Computed values

gaseous GaF3(thf), name: trifluoro(tetrahydrofuran)gallium | ωB97M-V//ωB97X-D3(BJ) | O 2p AO contribution to the ionized MO (vertical ionization): 56 % | H 1s AO contribution to the ionized MO (vertical ionization): 21 % | C 2p AO contribution to the ionized MO (vertical ionization): 16 % | F 2p AO contribution to the ionized MO (vertical ionization): 4 % | rms radius of the orbital vacated by ionization without geometry relaxation: 1.6 Å
gaseous P(O)H, name: hydridooxophosphorus | ωB97M-V//ωB97X-D3(BJ) | O 2p AO contribution to the ionized MO (vertical ionization): 46 % | P 3p AO contribution to the ionized MO (vertical ionization): 22 % | H 1s AO contribution to the ionized MO (vertical ionization): 18 % | P 3s AO contribution to the ionized MO (vertical ionization): 11 % | rms radius of the orbital vacated by ionization without geometry relaxation: 1.5 Å
gaseous Bi(OtBu)3, name: tris(tert-butoxo)bismuth | ωB97M-V//ωB97X-D3(BJ) | O 2p AO contribution to the ionized MO (vertical ionization): 61 % | C 2p AO contribution to the ionized MO (vertical ionization): 15 % | Bi 6p AO contribution to the ionized MO (vertical ionization): 10 % | Bi 6s AO contribution to the ionized MO (vertical ionization): 7 % | rms radius of the orbital vacated by ionization without geometry relaxation: 2.4 Å
gaseous GeCl3(OiPr), name: trichloro(isopropoxy)germane | ωB97M-V//ωB97X-D3(BJ) | O 2p AO contribution to the ionized MO (vertical ionization): 62 % | C 2p AO contribution to the ionized MO (vertical ionization): 24 % | Cl 3p AO contribution to the ionized MO (vertical ionization): 8 % | rms radius of the orbital vacated by ionization without geometry relaxation: 1.7 Å
gaseous SnH(OMe)3, name: hydridotrimethoxotin | ωB97M-V//ωB97X-D3(BJ) | O 2p AO contribution to the ionized MO (vertical ionization): 77 % | H 1s AO contribution to the ionized MO (vertical ionization): 14 % | C 2p AO contribution to the ionized MO (vertical ionization): 6 % | rms radius of the orbital vacated by ionization without geometry relaxation: 2.0 Å
gaseous GaCl2(OiPr), name: dichloro(isopropoxo)gallium | ωB97M-V//ωB97X-D3(BJ) | O 2p AO contribution to the ionized MO (vertical ionization): 64 % | C 2p AO contribution to the ionized MO (vertical ionization): 19 % | H 1s AO contribution to the ionized MO (vertical ionization): 8 % | rms radius of the orbital vacated by ionization without geometry relaxation: 1.6 Å